Q: What does LAK on r2SCAN geometries give for an O atom (bonded to 3 Ga; 2.60 Å from the defect) at interstitial H (charge -1; as a hydroxyl; nearest metals Ga at 2.4 Å, Ga at 2.5 Å, Ga at 2.8 Å, Ga at 3.0 Å and Ga at 3.2 Å) in amorphous gallium zinc oxide with an atomic Ga:Zn ratio of 5:1 (remark: such values missed their lab check; a learned potential made the glass; metals trap two of the electrons; includes a lasting rearrangement of the glass)?
A: The ¹⁷O quadrupole coupling C_Q (eQV_zz/h) is 4.41 MHz.

Q: What does HSE06 on r2SCAN geometries give for an O atom (bonded to 1 In and 3 Zn at 1.90 to 2.18 Å) in amorphous indium zinc oxide with an atomic In:Zn ratio of 2:1 (undefected host, quenched structure no. 4) (remark: such values missed their lab check; a learned potential made the glass)?
A: The ¹⁷O quadrupole coupling C_Q (eQV_zz/h) is 1.82 MHz.

Q: What does LAK on r2SCAN geometries give for an O atom (bonded to 1 In and 2 Ga; to 1 In, 1 Ga and 1 Zn without the defect; 2.62 Å from the defect) at interstitial H (charge -1; as H on metal; nearest metals Zn at 1.6 Å, Ga at 1.7 Å, Ga at 3.2 Å, Ga at 3.5 Å and Zn at 3.6 Å) in amorphous InGaZnO_x (In/Ga/Zn molar ratio 2/3/1) (remark: such values missed their lab check; a learned potential made the glass; usually not the lowest form at this charge)?
A: The ¹⁷O quadrupole coupling C_Q (eQV_zz/h) is 4.46 MHz.

Q: What does HSE06 on r2SCAN geometries give for an O atom (bonded to 1 In and 2 Ga; 1.86 Å from the defect) at interstitial H (charge +1; as a hydroxyl; nearest metals Ga at 2.4 Å, Ga at 2.4 Å, Ga at 2.7 Å, In at 3.1 Å and Ga at 3.1 Å) in amorphous InGaZnO_x (In/Ga/Zn molar ratio 1/4/1) (remark: such values missed their lab check; a learned potential made the glass)?
A: The ¹⁷O quadrupole coupling C_Q (eQV_zz/h) is 4.49 MHz.

Q: What does r²SCAN give for an O atom (bonded to 1 In and 2 Ga at 1.80 to 2.18 Å) (the highest in coupling of 3 such) in amorphous In-Ga oxide (In:Ga = 1:5) (defect-free, quenched sample 4) (remark: such values missed their lab check; a learned potential made the glass)?
A: The ¹⁷O quadrupole coupling C_Q (eQV_zz/h) is 5.31 MHz and the electric-field-gradient (EFG) asymmetry η is 0.44.

Q: What does LAK on r2SCAN geometries give for an O atom (bonded to 3 In and 1 Ga; 2.67 Å from the defect) at an O vacancy holding two H (charge 0; as two H on metals; the missing O was bonded to 2 In and 1 Ga; nearest metals Ga at 2.0 Å, In at 2.0 Å, In at 2.2 Å, Ga at 3.2 Å and Ga at 3.4 Å) in amorphous In-Ga-Zn oxide (In:Ga:Zn = 3:2:1) (remark: such values missed their lab check; a learned potential made the glass)?
A: The ¹⁷O quadrupole coupling C_Q (eQV_zz/h) is 1.49 MHz.

Task: estimate the LAK on r2SCAN geometries result for an O atom (bonded to 4 In; to 3 In without the defect; 3.82 Å from the defect) at interstitial H (charge +1; as a hydroxyl; nearest metals Ga at 2.3 Å, Ga at 2.6 Å, In at 2.7 Å, Zn at 3.2 Å and In at 3.2 Å) in amorphous InGaZnO_x (In/Ga/Zn molar ratio 4/1/1) (remark: such values missed their lab check; a learned potential made the glass).
Answer: ¹⁷O quadrupole coupling C_Q (eQV_zz/h) 2.60 MHz

Q: What does HSE06 on r2SCAN geometries give for an O atom (bonded to 3 In and 1 Ga at 1.94 to 2.22 Å) in amorphous indium gallium oxide with an atomic In:Ga ratio of 3:1 (undefected host, quenched structure no. 5) (remark: such values missed their lab check; a learned potential made the glass)?
A: The ¹⁷O quadrupole coupling C_Q (eQV_zz/h) is -1.51 MHz.

Task: estimate the HSE06 on r2SCAN geometries result for an O atom (bonded to 3 Ga; 3.17 Å from the defect) at an O vacancy (charge 0; the missing O was bonded to 2 Ga and 1 Zn; nearest metals Zn at 1.4 Å, Ga at 1.7 Å, Ga at 3.0 Å, Ga at 3.1 Å and Ga at 3.4 Å) in amorphous gallium zinc oxide with an atomic Ga:Zn ratio of 1:1 (remark: such values missed their lab check; a learned potential made the glass).
Answer: ¹⁷O quadrupole coupling C_Q (eQV_zz/h) 5.88 MHz

Task: estimate the r²SCAN result for an O atom (bonded to 4 Zn; 2.92 Å from the defect) at an O vacancy holding two H (charge +2; as one H on metal and a hydroxyl; the missing O was bonded to 4 Zn; nearest metals Zn at 1.9 Å, Zn at 2.0 Å, Zn at 2.2 Å, Zn at 2.4 Å and Zn at 2.7 Å) in amorphous indium zinc oxide with an atomic In:Zn ratio of 1:5 (remark: such values missed their lab check; a learned potential made the glass).
Answer: ¹⁷O quadrupole coupling C_Q (eQV_zz/h) 2.59 MHz and electric-field-gradient (EFG) asymmetry η 0.76

Q: What does LAK on r2SCAN geometries give for an O atom (bonded to 1 Ga and 3 Zn; 3.32 Å from the defect) at interstitial H (charge -1; as a hydroxyl; nearest metals Ga at 2.3 Å, Zn at 2.4 Å, Zn at 2.6 Å, Zn at 2.7 Å and Zn at 3.0 Å) in amorphous gallium zinc oxide with an atomic Ga:Zn ratio of 1:2 (remark: such values missed their lab check; a learned potential made the glass; metals trap two of the electrons, and in HSE06 such forms are almost never as stable as charge +1; includes a lasting rearrangement of the glass)?
A: The ¹⁷O quadrupole coupling C_Q (eQV_zz/h) is -1.84 MHz.

Q: What does r²SCAN give for an O atom (bonded to 2 In and 2 Zn at 2.07 to 2.24 Å) in amorphous indium zinc oxide with an atomic In:Zn ratio of 1:2 (undefected host, quenched structure no. 3) (remark: such values missed their lab check; a learned potential made the glass)?
A: The ¹⁷O quadrupole coupling C_Q (eQV_zz/h) is -1.82 MHz and the electric-field-gradient (EFG) asymmetry η is 0.49.

Task: estimate the LAK on r2SCAN geometries result for an O atom (bonded to 3 Ga and 1 Zn; to 2 Ga and 1 Zn without the defect; 2.45 Å from the defect) at interstitial H (charge -1; as H on metal; nearest metals Ga at 1.8 Å, Zn at 1.8 Å, Zn at 2.8 Å, In at 2.9 Å and Ga at 3.1 Å) in amorphous InGaZnO_x (In/Ga/Zn molar ratio 1/3/2) (remark: such values missed their lab check; a learned potential made the glass; usually not the lowest form at this charge).
Answer: ¹⁷O quadrupole coupling C_Q (eQV_zz/h) 3.53 MHz

Q: What does HSE06 on r2SCAN geometries give for an O atom (bonded to 1 In and 2 Ga at 1.84 to 2.05 Å) in amorphous In-Ga oxide (In:Ga = 1:1) (defect-free, quenched sample 8) (remark: such values missed their lab check; a learned potential made the glass)?
A: The ¹⁷O quadrupole coupling C_Q (eQV_zz/h) is 5.56 MHz.

Task: estimate the LAK on r2SCAN geometries result for an O atom (of a hydroxyl; neighbours Zn at 1.91 Å (which has 5 O), In at 2.15 Å (6 O), In at 2.59 Å (6 O); H at 0.999 Å; 1.0 Å from the defect) at interstitial H (charge -1; as a hydroxyl; nearest metals Zn at 2.3 Å, In at 2.4 Å, In at 2.5 Å, In at 3.0 Å and In at 3.2 Å) in amorphous InGaZnO_x (In/Ga/Zn molar ratio 3/1/1) (remark: such values missed their lab check; a learned potential made the glass; it may ionize in a larger cell; metals trap two of the electrons, and in HSE06 such forms are almost never as stable as charge +1; the sign means little, as η is near 1).
Answer: ¹⁷O quadrupole coupling C_Q (eQV_zz/h) -4.45 MHz and electric-field-gradient (EFG) asymmetry η 0.84

Task: estimate the LAK on r2SCAN geometries result for an O atom (neighbours Zn at 1.98 Å (which has 4 O), Zn at 1.98 Å (4 O), Zn at 2.09 Å (4 O), In at 2.10 Å (5 O); 2.54 Å from the defect) at an O vacancy (charge +2; the missing O was bonded to 1 In, 1 Ga and 2 Zn; nearest metals Zn at 2.1 Å, Zn at 2.3 Å, In at 2.4 Å, Ga at 2.4 Å and Zn at 3.3 Å) in amorphous InGaZnO_x (In/Ga/Zn molar ratio 2/1/3) (remark: such values missed their lab check; a learned potential made the glass).
Answer: ¹⁷O quadrupole coupling C_Q (eQV_zz/h) 3.80 MHz and electric-field-gradient (EFG) asymmetry η 0.61

Q: What does r²SCAN give for an O atom (bonded to 2 Ga and 1 Zn; 2.74 Å from the defect) at an O vacancy (charge 0; the missing O was bonded to 2 Ga and 1 Zn; nearest metals Ga at 1.5 Å, Ga at 1.6 Å, Zn at 1.6 Å, Zn at 3.7 Å and Ga at 3.8 Å) in amorphous gallium zinc oxide with an atomic Ga:Zn ratio of 2:1 (remark: such values missed their lab check; a learned potential made the glass)?
A: The ¹⁷O quadrupole coupling C_Q (eQV_zz/h) is 4.02 MHz and the electric-field-gradient (EFG) asymmetry η is 0.81.

Task: estimate the r²SCAN result for an O atom (bonded to 2 In and 2 Zn; 3.38 Å from the defect) at an O vacancy (charge 0; the missing O was bonded to 1 In, 1 Ga and 2 Zn; nearest metals Ga at 1.6 Å, Zn at 1.7 Å, In at 2.1 Å, Zn at 2.6 Å and Ga at 3.3 Å) in amorphous In-Ga-Zn oxide (In:Ga:Zn = 1:1:4) (remark: such values missed their lab check; a learned potential made the glass).
Answer: ¹⁷O quadrupole coupling C_Q (eQV_zz/h) 2.78 MHz and electric-field-gradient (EFG) asymmetry η 0.38

Task: estimate the HSE06 on r2SCAN geometries result for an O atom (bonded to 3 In; to 4 In without the defect; 2.07 Å from the defect) at interstitial H (charge -1; as a hydroxyl; nearest metals In at 2.5 Å, In at 2.5 Å, In at 2.6 Å, In at 2.9 Å and In at 2.9 Å) in amorphous indium zinc oxide with an atomic In:Zn ratio of 5:1 (remark: such values missed their lab check; a learned potential made the glass; the structure isn't a minimum in HSE06; it may ionize in a larger cell; metals trap two of the electrons, and in HSE06 such forms are almost never as stable as charge +1; includes a lasting rearrangement of the glass).
Answer: ¹⁷O quadrupole coupling C_Q (eQV_zz/h) 5.97 MHz

Task: estimate the HSE06 on r2SCAN geometries result for an O atom (bonded to 1 In and 2 Ga; 2.72 Å from the defect) at an O vacancy with one H 2.3 Å away (charge -1; as H on metal; the missing O was bonded to 1 In and 3 Ga; the metals nearest to the vacant site are Ga at 1.6 Å, Ga at 1.7 Å, Ga at 2.3 Å, In at 2.7 Å and Ga at 3.3 Å) in amorphous indium gallium oxide with an atomic In:Ga ratio of 1:2 (remark: such values missed their lab check; a learned potential made the glass; metals trap two of the electrons, and in HSE06 such forms are almost never as stable as charge +1; the sign means little, as η is near 1).
Answer: ¹⁷O quadrupole coupling C_Q (eQV_zz/h) -4.32 MHz

Task: estimate the r²SCAN result for an O atom (bonded to 1 In and 3 Zn at 2.00 to 2.31 Å) in amorphous indium zinc oxide with an atomic In:Zn ratio of 1:3 (undefected host, quenched structure no. 6) (remark: such values missed their lab check; a learned potential made the glass).
Answer: ¹⁷O quadrupole coupling C_Q (eQV_zz/h) -2.76 MHz and electric-field-gradient (EFG) asymmetry η 0.33

Task: estimate the LAK on r2SCAN geometries result for an O atom (bonded to 3 Ga; 2.65 Å from the defect) at an O vacancy holding two H (charge +2; as one H on metal and a hydroxyl; the missing O was bonded to 3 Ga; nearest metals Ga at 1.8 Å, Ga at 1.9 Å, Ga at 2.3 Å, Ga at 3.0 Å and Ga at 3.7 Å) in non-crystalline Ga2O3 (remark: such values missed their lab check; a learned potential made the glass).
Answer: ¹⁷O quadrupole coupling C_Q (eQV_zz/h) 6.53 MHz

Task: estimate the LAK on r2SCAN geometries result for an O atom (bonded to 2 In and 2 Zn; 3.38 Å from the defect) at an O vacancy (charge +2; the missing O was bonded to 1 In, 1 Ga and 1 Zn; nearest metals Ga at 1.8 Å, Zn at 2.1 Å, In at 2.4 Å, Zn at 3.3 Å and In at 3.4 Å) in amorphous InGaZnO_x (In/Ga/Zn molar ratio 5/1/3) (remark: such values missed their lab check; a learned potential made the glass).
Answer: ¹⁷O quadrupole coupling C_Q (eQV_zz/h) 2.41 MHz

Task: estimate the LAK on r2SCAN geometries result for an O atom (bonded to 1 In and 3 Zn; 3.12 Å from the defect) at an O vacancy holding one H (charge +1; as H on metal; the missing O was bonded to 1 In and 2 Zn; nearest metals Zn at 1.8 Å, Zn at 1.9 Å, In at 2.4 Å, In at 3.4 Å and Zn at 3.5 Å) in amorphous indium zinc oxide with an atomic In:Zn ratio of 1:1 (remark: such values missed their lab check; a learned potential made the glass).
Answer: ¹⁷O quadrupole coupling C_Q (eQV_zz/h) -2.21 MHz

Task: estimate the HSE06 on r2SCAN geometries result for an O atom (bonded to 1 In and 2 Ga; 2.77 Å from the defect) at interstitial H (charge -1; as a hydroxyl; nearest metals Ga at 2.5 Å, In at 2.6 Å, In at 2.7 Å, Ga at 2.8 Å and In at 3.5 Å) in amorphous indium gallium oxide with an atomic In:Ga ratio of 2:1 (remark: such values missed their lab check; a learned potential made the glass; it may ionize in a larger cell; metals trap two of the electrons, and in HSE06 such forms are almost never as stable as charge +1; the sign means little, as η is near 1).
Answer: ¹⁷O quadrupole coupling C_Q (eQV_zz/h) 3.58 MHz

Task: estimate the HSE06 on r2SCAN geometries result for an O atom (bonded to 1 In, 1 Ga and 1 Zn; 2.82 Å from the defect) at interstitial H (charge +1; as a hydroxyl; nearest metals Zn at 2.4 Å, Zn at 2.4 Å, In at 2.5 Å, In at 2.6 Å and Ga at 2.7 Å) in amorphous InGaZnO_x (In/Ga/Zn molar ratio 2/1/2) (remark: such values missed their lab check; a learned potential made the glass).
Answer: ¹⁷O quadrupole coupling C_Q (eQV_zz/h) 5.16 MHz

Task: estimate the r²SCAN result for an O atom (bonded to 1 In and 3 Zn; 2.78 Å from the defect) at an O vacancy holding one H (charge +1; as H on metal; the missing O was bonded to 1 Ga and 3 Zn; nearest metals Ga at 1.8 Å, Zn at 2.0 Å, Zn at 2.3 Å, Zn at 2.8 Å and Ga at 3.4 Å) in amorphous InGaZnO_x (In/Ga/Zn molar ratio 1/3/6) (remark: such values missed their lab check; a learned potential made the glass).
Answer: ¹⁷O quadrupole coupling C_Q (eQV_zz/h) -1.60 MHz and electric-field-gradient (EFG) asymmetry η 0.89

Task: estimate the LAK on r2SCAN geometries result for an O atom (bonded to 3 In and 1 Zn; 3.32 Å from the defect) at an O vacancy holding two H (charge +2; as one H on metal and a hydroxyl; the missing O was bonded to 2 Ga and 1 Zn; nearest metals Ga at 1.8 Å, Zn at 1.9 Å, Ga at 2.8 Å, Ga at 3.2 Å and In at 3.5 Å) in amorphous InGaZnO_x (In/Ga/Zn molar ratio 10/1/1) (remark: such values missed their lab check; a learned potential made the glass).
Answer: ¹⁷O quadrupole coupling C_Q (eQV_zz/h) 2.47 MHz

Q: What does HSE06 on r2SCAN geometries give for an O atom (bonded to 2 In, 1 Ga and 1 Zn; 3.35 Å from the defect) at an O vacancy holding two H (charge 0; as two H on metals; the missing O was bonded to 3 In; nearest metals In at 1.9 Å, In at 2.1 Å, In at 2.3 Å, In at 3.1 Å and Ga at 3.4 Å) in amorphous In-Ga-Zn oxide (In:Ga:Zn = 2:1:1) (remark: such values missed their lab check; a learned potential made the glass)?
A: The ¹⁷O quadrupole coupling C_Q (eQV_zz/h) is -2.57 MHz.

Q: What does HSE06 on r2SCAN geometries give for an O atom (bonded to 1 Ga and 3 Zn; 3.58 Å from the defect) at an O vacancy with one H 2.4 Å away (charge -1; as H on metal; the missing O was bonded to 4 Zn; the metals nearest to the vacant site are Zn at 1.6 Å, Zn at 1.6 Å, Zn at 1.8 Å, Zn at 2.3 Å and Zn at 3.2 Å) in amorphous Ga-Zn oxide (Ga:Zn = 1:5) (remark: such values missed their lab check; a learned potential made the glass; the structure isn't a minimum in HSE06; it may ionize in a larger cell; metals trap two of the electrons, and in HSE06 such forms are almost never as stable as charge +1)?
A: The ¹⁷O quadrupole coupling C_Q (eQV_zz/h) is -2.67 MHz.